melt-quenched amorphous InGaZnO₄ (quench rate 270 K/ps), In atom (bonded to 5 O at 2.07 to 2.31 Å), pristine structure from quench run 8 / r2SCAN with semicore states (remark: such values missed their lab check, which had only other elements; a learned potential made the glass) / ¹¹⁵In quadrupolar coupling constant C_Q 202 MHz
amorphous In-Ga oxide (In:Ga = 3:1), In atom (bonded to 5 O and 1 H; to 5 O without the defect; 2.01 Å from the defect) at an O vacancy holding one H (charge -1; as H on metal; the missing O was bonded to 3 In and 1 Ga; nearest metals In at 2.0 Å, Ga at 2.1 Å, In at 2.5 Å, In at 3.3 Å and In at 3.6 Å) / HSE06 on r2SCAN geometries (remark: such values missed their lab check, which had only other elements; a learned potential made the glass; it may ionize in a larger cell; metals trap two of the electrons, and in HSE06 such forms are almost never as stable as charge +1; includes a lasting rearrangement of the glass) / ¹¹⁵In quadrupolar coupling constant C_Q -223 MHz
amorphous In-Ga-Zn-O (In:Ga:Zn = 4:2:3), In atom (bonded to 5 O at 2.08 to 2.21 Å), pristine structure from quench run 2 / HSE06 on r2SCAN geometries (remark: such values missed their lab check, which had only other elements; a learned potential made the glass) / ¹¹⁵In quadrupolar coupling constant C_Q 310 MHz
amorphous form of In₂O₃, In atom (bonded to 5 O at 2.08 to 2.24 Å), pristine structure from quench run 1 / r2SCAN with semicore states (remark: such values missed their lab check, which had only other elements; a learned potential made the glass; the sign means little, as η is near 1) / ¹¹⁵In quadrupolar coupling constant C_Q -288 MHz
amorphous In-Ga-Zn-O (In:Ga:Zn = 3:1:2), In atom (bonded to 5 O; 3.98 Å from the defect) at interstitial H (charge -1; as a hydroxyl; nearest metals In at 2.4 Å, In at 2.5 Å, Ga at 2.6 Å, Zn at 2.7 Å and Zn at 2.8 Å) / LAK on r2SCAN geometries (remark: such values missed their lab check, which had only other elements; a learned potential made the glass; metals trap two of the electrons, and in HSE06 such forms are almost never as stable as charge +1; the sign means little, as η is near 1) / ¹¹⁵In quadrupolar coupling constant C_Q 148 MHz
amorphous In-Ga-Zn-O (In:Ga:Zn = 5:1:6), In atom (bonded to 7 O at 2.13 to 2.56 Å), pristine structure from quench run 1 / r2SCAN (remark: such values missed their lab check, which had only other elements; a learned potential made the glass) / ¹¹⁵In quadrupolar coupling constant C_Q 241 MHz / asymmetry parameter η of the electric field gradient tensor 0.25
amorphous In-Ga-Zn-O (In:Ga:Zn = 2:1:1), In atom (bonded to 6 O at 2.09 to 2.35 Å), pristine structure from quench run 5 / r2SCAN (remark: such values missed their lab check, which had only other elements; a learned potential made the glass; the sign means little, as η is near 1) / ¹¹⁵In quadrupolar coupling constant C_Q 177 MHz / asymmetry parameter η of the electric field gradient tensor 0.95
amorphous In-Ga-Zn-O (In:Ga:Zn = 10:1:1), In atom (bonded to 5 O; 2.52 Å from the defect) at an O vacancy (charge 0; the missing O was bonded to 4 In; nearest metals In at 2.0 Å, In at 2.0 Å, In at 2.5 Å, In at 3.0 Å and Zn at 3.4 Å) / LAK on r2SCAN geometries (remark: such values missed their lab check, which had only other elements; a learned potential made the glass; it may ionize in a larger cell) / ¹¹⁵In quadrupolar coupling constant C_Q -358 MHz